Simulation summary

amorphous oxide of In and Zn in the atomic ratio 1:5, Zn atom (bonded to 4 O at 1.99 to 2.11 Å), defect-free, quenched sample 5 by HSE06 on r2SCAN geometries (remark: such values missed their lab check; a learned potential made the glass) -> C_Q(⁶⁷Zn) 34.2 MHz
amorphous In-Zn oxide (In:Zn = 5:1), O atom (bonded to 4 In; 3.15 Å from the defect) at interstitial H (charge -1; as H on metal; nearest metals In at 1.8 Å, In at 2.3 Å, In at 2.4 Å, In at 3.6 Å and In at 3.7 Å) by r²SCAN (remark: such values missed their lab check; a learned potential made the glass; usually not the lowest form at this charge; includes a lasting rearrangement of the glass) -> ¹⁷O NMR quadrupolar coupling parameter C_Q 1.07 MHz, EFG tensor asymmetry 0.29